First-principles data

Q: What does SCAN+rVV10 give for a substitutional antimony impurity at the tin site (SbSn) in Y₄CSn₂ (I4/mmm) (1-in-10 replacement) (remark: doubtful: it includes the strain energy of another functional's geometry)?
A: The substitution energy is -0.40 eV.

Q: What does r²SCAN+rVV10 give for a substitutional cobalt impurity at the aluminum site (CoAl) (site 2 of 2) in D022 niobium trialuminide (1-in-27 replacement)?
A: The substitution energy is 1.23 eV.